First-principles data

We ran r2SCAN on r2SCAN+rVV10 geometries on 2H-MoTe2 (P63/mmc) with Ge on 2.08% of the Te sites (5.4×10²⁰ cm⁻³) (bulk layered crystal, periodic array of neutral dopants, at the undoped r2SCAN+rVV10 lattice, no spin-orbit coupling) (remark: not checked against measurements) and found that its shift on doping of the lowest level into which the conduction band edge splits is -0.015 eV, its spectral weight of the lowest level into which the conduction band edge splits is 76 %, its shift on doping of the second-lowest level into which the conduction band edge splits is 0.052 eV and its spectral weight of the second-lowest level into which the conduction band edge splits is 13 %.

When 2H-MoS2 (P63/mmc) with Zr on 4.17% of the Mo sites (7.7×10²⁰ cm⁻³) (bulk layered crystal, periodic array of neutral dopants, at the undoped r2SCAN+rVV10 lattice, no spin-orbit coupling) is calculated with HSE06 on r2SCAN+rVV10 geometries (remark: not checked against measurements), the shift on doping of the lowest level into which the conduction band edge splits is -0.041 eV, the spectral weight of the lowest level into which the conduction band edge splits is 23 %, the shift on doping of the second-lowest level into which the conduction band edge splits is 0.036 eV, the spectral weight of the second-lowest level into which the conduction band edge splits is 37 %, the shift on doping of the third-lowest level into which the conduction band edge splits is 0.095 eV and the spectral weight of the third-lowest level into which the conduction band edge splits is 34 %.

When N-doped CdTe (F-43m, 9.0×10²⁰ cm⁻³, 6.25% of Te sites substituted) (periodic impurity array (q = 0), undoped r2SCAN+rVV10 latt. params., w/o SOC) is calculated with LAK on r2SCAN geometries (remark: not checked against measurements), the shift on doping of the lowest level into which the conduction band edge splits is -0.380 eV, the spectral weight of the lowest level into which the conduction band edge splits is 84 %, the shift on doping of the second-lowest level into which the conduction band edge splits is 1.483 eV and the spectral weight of the second-lowest level into which the conduction band edge splits is 11 %.

We ran TASK on r2SCAN geometries on F-43m AlP with [Te_P] = 1.5×10²¹ cm⁻³ (6.25% of P sites) (periodic dopants in the neutral charge state, lattice vectors of the r2SCAN-relaxed undoped host, spin-orbit effects omitted) (remark: not checked against measurements) and found that its shift on doping of the lowest level into which the conduction band edge splits is -0.515 eV, its spectral weight of the lowest level into which the conduction band edge splits is 33 %, its shift on doping of the second-lowest level into which the conduction band edge splits is 0.007 eV and its spectral weight of the second-lowest level into which the conduction band edge splits is 66 %.

When SiGe (F-43m) with V on 6.25% of the Ge sites (1.5×10²¹ cm⁻³) (ordered alloy, periodic array of neutral dopants, at the undoped r2SCAN lattice, no spin-orbit coupling) is calculated with DFT-r2SCAN (remark: not checked against measurements; the conduction band edge is ill-defined), the shift on doping of the lowest level into which the conduction band edge splits (majority spin) is -1.365 eV, the spectral weight of the lowest level into which the conduction band edge splits (majority spin) is 10 %, the shift on doping of the second-lowest level into which the conduction band edge splits (majority spin) is 0.145 eV, the spectral weight of the second-lowest level into which the conduction band edge splits (majority spin) is 46 %, the shift on doping of the third-lowest level into which the conduction band edge splits (majority spin) is 0.508 eV and the spectral weight of the third-lowest level into which the conduction band edge splits (majority spin) is 35 %.

We ran LAK on r2SCAN geometries on GaAs (F-43m) with F on 6.25% of the As sites (1.4×10²¹ cm⁻³) (periodic array of neutral dopants, at the undoped r2SCAN lattice, site symmetry mm2, no spin-orbit coupling) (remark: not checked against measurements; the host is distorted throughout the cell) and found that its shift on doping of the lowest level into which the conduction band edge splits is 0.069 eV, its spectral weight of the lowest level into which the conduction band edge splits is 50 %, its shift on doping of the second-lowest level into which the conduction band edge splits is 0.529 eV and its spectral weight of the second-lowest level into which the conduction band edge splits is 17 %.

We ran TASK on r2SCAN geometries on MgZnO$_{2}$ (Pmc21) with 6.25% of the Zn sites occupied by Sb (1.3×10²¹ cm⁻³) (long-range-ordered alloy, q = 0 dopant with periodic images, r2SCAN lattice of the undoped host, site point group m, no SOC) (remark: not checked against measurements; another form is close in energy, and other methods may prefer it; dopant states pin the Fermi level, so the carrier count is an estimate) and found that its shift on doping of the lowest level into which the conduction band edge splits is -2.871 eV, its spectral weight of the lowest level into which the conduction band edge splits is 14 %, its shift on doping of the second-lowest level into which the conduction band edge splits is 0.227 eV and its spectral weight of the second-lowest level into which the conduction band edge splits is 81 %.

We ran DFT-r2SCAN on P-4m2 GaAlAs$_{2}$ doped with 1.4×10²¹ cm⁻³ Cd (12.5% of the Ga sites) (ordered alloy phase, periodic dopants in the neutral charge state, undoped r2SCAN lattice vectors, spin-orbit effects omitted) (remark: not checked against measurements) and found that its shift on doping of the lowest level into which the conduction band edge splits is 0.068 eV, its spectral weight of the lowest level into which the conduction band edge splits is 49 %, its shift on doping of the second-lowest level into which the conduction band edge splits is 0.358 eV and its spectral weight of the second-lowest level into which the conduction band edge splits is 41 %.

We ran TASK on r2SCAN geometries on Zn2SnO4 (P4122) with Ce on 12.5% of the Sn sites (1.5×10²¹ cm⁻³) (periodic array of neutral dopants, at the undoped r2SCAN lattice, no spin-orbit coupling) (remark: not checked against measurements) and found that its shift on doping of the lowest level into which the conduction band edge splits is 0.191 eV, its spectral weight of the lowest level into which the conduction band edge splits is 73 %, its shift on doping of the second-lowest level into which the conduction band edge splits is 0.371 eV and its spectral weight of the second-lowest level into which the conduction band edge splits is 16 %.

We ran TASK on r2SCAN geometries on P-4m2 InAlP$_{2}$ doped with 1.4×10²¹ cm⁻³ C (12.5% of the In sites) (long-range-ordered alloy, q = 0 dopant with periodic images, r2SCAN lattice of the undoped host, site point group m, no SOC) (remark: not checked against measurements; another form is close in energy, and other methods may prefer it) and found that its shift on doping of the lowest level into which the conduction band edge splits (majority spin) is 0.009 eV, its spectral weight of the lowest level into which the conduction band edge splits (majority spin) is 43 %, its shift on doping of the second-lowest level into which the conduction band edge splits (majority spin) is 0.235 eV, its spectral weight of the second-lowest level into which the conduction band edge splits (majority spin) is 16 %, its shift on doping of the third-lowest level into which the conduction band edge splits (majority spin) is 0.705 eV and its spectral weight of the third-lowest level into which the conduction band edge splits (majority spin) is 18 %.

We ran r2SCAN on r2SCAN+rVV10 geometries on substitutionally doped 2H-MoTe$_{2}$ (P63/mmc, Re on Mo, site fraction 12.5%, N_Re = 1.6×10²¹ cm⁻³) (bulk layered, fixed cell of the undoped crystal (r2SCAN+rVV10), periodic neutral dopants, C2v site, SOC excluded) (remark: not checked against measurements; another form is close in energy, and other methods may prefer it; the conduction band edge is ill-defined) and found that its shift on doping of the lowest level into which the conduction band edge splits (minority spin) is -0.159 eV, its spectral weight of the lowest level into which the conduction band edge splits (minority spin) is 34 %, its shift on doping of the second-lowest level into which the conduction band edge splits (minority spin) is 0.011 eV and its spectral weight of the second-lowest level into which the conduction band edge splits (minority spin) is 53 %.

When Si (Fd-3m) with Mn on 3.12% of the Si sites (1.5×10²¹ cm⁻³) (periodic array of neutral dopants, at the undoped r2SCAN lattice, no spin-orbit coupling) is calculated with DFT-r2SCAN (remark: not checked against measurements; its carriers are neither clearly free nor bound), the shift on doping of the lowest level into which the conduction band edge splits (minority spin) is -0.011 eV, the spectral weight of the lowest level into which the conduction band edge splits (minority spin) is 77 %, the shift on doping of the second-lowest level into which the conduction band edge splits (minority spin) is 0.786 eV and the spectral weight of the second-lowest level into which the conduction band edge splits (minority spin) is 10 %.